Simulation summary

Within HSE06, a nearest-neighbor Mg(Al)–Mg(Al) pair in theta-aluminum(III) oxide (charge +1, spin 3/2, on the Al site with 4 O at a mean 1.77 Å and the Al site with 6 O at a mean 1.93 Å, about C1 symmetry, nucleus: Mg with 4 O at 1.85 to 1.93 Å, part of the defect, 1.91 Å from the atom with the most spin) (remark: the isotropic part lacks core polarization) is found to have a principal value of A(²⁵Mg) with the lowest magnitude of 2.97 MHz, an intermediate-magnitude principal value of the ²⁵Mg hyperfine tensor of 3.14 MHz and a ²⁵Mg principal hyperfine coupling constant of largest magnitude of 3.22 MHz. A nearest-neighbor Mg(Si)–Mg(Si) pair in 4H-carborundum (P63mc, hexagonal) (4H polytype, charge -1, spin 3/2, on the hexagonal site of Si and the quasi-cubic site of Si, about C1 symmetry, nucleus: Mg with 4 C at 2.05 to 2.15 Å, part of the defect, 2.09 Å from the atom with the most spin) was studied in HSE06 (remark: the isotropic part lacks core polarization), where its principal value of A(²⁵Mg) with the lowest magnitude equals 1.38 MHz, its intermediate-magnitude principal value of the ²⁵Mg hyperfine tensor equals 3.54 MHz and its ²⁵Mg principal hyperfine coupling constant of largest magnitude equals 5.08 MHz.